Simulation summary

CsTlCuCl4 [#11] was studied in r2SCAN+rVV10, where its minimum Cu–Cl interatomic distance equals 2.22 Å, its minimum Tl–Cl interatomic distance equals 3.07 Å and its minimum Cs–Cl interatomic distance equals 3.43 Å.
Ba5Ga4 [#12] was studied in DFT-r2SCAN, where its worst-axis resistivity scaling figure of merit ρ0 × λ equals 44.7 ×10⁻¹⁶ Ω m² and its current spin polarization equals -4 %.
Within r2SCAN+rVV10, Y6IrBi2 [#189] (remark: metallic, and in good metals electrons carry most of the heat) is found to have a B/G of 2.29, a longitudinal acoustic velocity of 3.75 km s⁻¹, a shear-wave speed cs of 1.97 km s⁻¹, a mean acoustic wave velocity of 2.21 km s⁻¹, a characteristic Debye temperature Θ of 216 K and a minimum lattice thermal conductivity of 0.47 W/(m·K).
Within r2SCAN+rVV10, C10H4F2I2N2 [#15] is found to have an EFG tensor eigenvalue Vzz for N of -8.15 ×10²¹ V/m², an EFG asymmetry (N) of 0.07, a N quadrupolar coupling magnitude of 4.03 MHz, a highest zero-field quadrupole resonance frequency of the N nuclei of 3.09 MHz, an EFG tensor eigenvalue Vzz for I of 119 ×10²¹ V/m² and an EFG asymmetry (I) of 0.14.
ordered TiMnFeGa0.5Al0.5 [#115] was studied in DFT-r2SCAN, where its second-order elastic constant C11 equals 214 GPa, its second-order elastic constant C12 equals 23.9 GPa, its second-order elastic constant C13 equals 86.7 GPa, its second-order elastic constant C33 equals 153 GPa, its second-order elastic constant C44 equals 97.6 GPa and its second-order elastic constant C66 equals 35.8 GPa.
CsV3O8 [P21/m] was studied in DFT-r2SCAN, where its average Bader charge of Cs equals 0.93 e, its average Bader charge of V equals 2.29 e and its average Bader charge of O equals -0.98 e.
Sc2SnO2 [#139] was studied in DFT-r2SCAN, where its V/N equals 17 A^3/atom.
Rb3La2SmS6 [#12] was studied in r2SCAN+rVV10, where its electron effective mass m* equals 0.64 m0.